Calculated properties

PBEsol gives the (110) surface of Ba2YNbO6 (Fm-3m) (11.9 Å film) an ionization potential of 5.3 eV.

PBEsol gives the (100) facet of Ga5As4Sb (Imm2, orthorhombic) (d_slab = 4.1 Å) an ionization potential of 5.2 eV.

PBE predicts that the (11-20) surface of ilmenite-type ZnGeO3 (R-3) (10.1 Å film) has an ionization potential of 7.3 eV.

PBE predicts that the (11-20) surface of InGaPSb (P3m1) (8.4 Å film) has an ionization potential of 4.8 eV.